Computed values

According to r²SCAN, a copper dopant on a gallium site neighboring a vacant arsenic site in gallium(III) arsenide (GaAs) (charge -1, atom: As with 1 Cu at 2.30 Å and 3 Ga at 2.41 to 2.43 Å, 2.3 Å from the defect) (remark: the vacancy's electrons may be shared out unevenly) has a ground-state q_Bader(As) of -0.61 e and a change in As Bader charge relative to the perfect crystal of 0.06 e.
According to ωB97M-V/C-PCM//B3LYP-D4, aqueous Si-H hydrolysis of the SiGe model cluster SiH(GeH₃)(OH)-H by H2O (3 further explicit waters, in pure water, associative path) (remark: this method missed its lab check) has a ΔG‡ at 25 °C (maximum rise in G from the reactants or any prior minimum) of 108.2 kJ mol⁻¹ and a log10(k_Eyring/s⁻¹) per bond at 25 °C in pure water of -6.2.
At the TASK level, a Ga vacancy near the interface of amorphous Al2O3 on β-Ga2O3(-201) (2.3 Å into the β-Ga2O3 from interface 1) (remark: one site in one model; one charge is only metastable; includes a wider rearrangement of the stack; the same calculation in HSE06 missed its lab check) shows a (0/-1) charge transition level above the VBM of β-Ga₂O₃ of -0.71 eV.
According to PBEsol on HSE06 geometries, a carbon dopant on a boron site neighboring a magnesium dopant on a boron site in h-boron nitride [P6₃/mmc] (at the measured lattice, charge +1, spin 1/2, about C1 symmetry, nucleus: N with 3 B at 1.45 to 1.46 Å, 2.41 Å from the atom with the most spin) (remark: the sign means little, as η is near 1) has an e²Qq/h (¹⁴N) of 0.19 MHz.
At the transition-state theory on r²SCAN+rVV10 level, the reaction Si-Si + HBr → Si-Br + H-Si of one molecule with one Si-Si bond in hydrogenated amorphous silicon, with 10% H (modelled as H12Si108) (at one 2.33 Å bond picked for a low transition state, with the attacked Si bonded to 4 Si, and the leaving Si to 4 Si at angles of 89°, 111° and 134° to the bond) (remark: not checked against measurements; a learned potential made the glass; other bonds change too; may be several orders of magnitude too high; the attacked bond doesn't fully break; no tunnelling or back reaction) shows a log10 rate coefficient (s⁻¹, molecule already at the bond, 25 °C) of 7.7.
According to r²SCAN on HSE06 geometries, Sb on C's site in C [Fd-3m] (charge 0, spin 1/2, about C3v symmetry, nucleus: C with 4 C at 1.53 to 1.57 Å, 2.97 Å from the atom with the most spin, mean of 3 alike) (remark: the cell is far too small for this state) has a spin-up minus spin-down electron count in the atom's Voronoi cell of 0.012 electrons.
At the DD-r²SCAN level, a silicon dopant on a hafnium site neighboring an yttrium dopant on a hafnium site in polar orthorhombic hafnium dioxide [Pca2₁] (in its lowest form at each charge) (remark: not checked against measurements) shows an algebraically smallest eigenvalue of P_ij, the elastic dipole tensor, in the -1 charge state with E_F at the valence-band edge (positive if the crystal expands) of 8.5 eV, an elastic dipole tensor, middle principal component, q = -1, E_F at VBM, positive if the defect expands the lattice of 12.9 eV and a most positive principal value of the elastic dipole tensor for charge state -1, Fermi level pinned at the VBM (positive for an expansive defect) of 19.5 eV.
At the PBEsol on r²SCAN geometries level, vacancy-mediated migration of palladium in orthorhombic titanium disilicide (TiSi₂) [Cmcm] (on Si's site, paired with a vacancy of Si, axes a < c < b) (remark: not checked against measurements) shows an E_b(solute–vacancy), with E_b > 0 for attraction of -0.21 eV.